First-principles data

compound	system	theory	remark	barrier ΔE‡ to the back reaction [eV]
bare α-quartz SiO2(0001), closed by siloxane bridges	reaction BCl3 → BCl2* + Cl* (dissociative adsorption), 1.44 nm² cell	r²SCAN+rVV10	this method missed its lab check on barriers; another bond may react more easily; may be largely strain	0.45